First-principles data

compound & symmetry & case & theory & conduction-band effective mass [m0] \\
\hline
C4H3F2N & Pbca & at 3 GPa & vdW-DF3-opt1 & 0.65 \\